compound & space group & system & functional & result \\
\hline
trigonal In$_2$Ag$_3$ & P-3m1, trigonal & - & TM & formation enthalpy 0.00 eV/atom \\
Mg3N2 & P-3m1 & +3% biaxial strain in the (11-20) plane, other dimensions held & MACE-MPA-0 (machine-learned potential) & elastic strain energy 15.87 meV/atom; half-trace of the in-plane stress tensor (compression negative) 6.735 GPa \\